Simulation summary

C at the O position (CO) in monoclinic zirconium(IV) oxide (P21/c, no. 14) (on O bonded to 4 Zr at 2.21 Å on average, magnetization 1 μB per cell at charge -1 and 0 μB per cell at charge -2) was studied in r²SCAN (remark: one charge is never the lowest (negative U); the host also self-traps holes; from an extrapolated curve; such barriers missed their lab check, and real ones can be far lower), where its classical hole-capture energy barrier from the crossing of the configuration-coordinate curves, initial charge -2 equals 0.54 eV.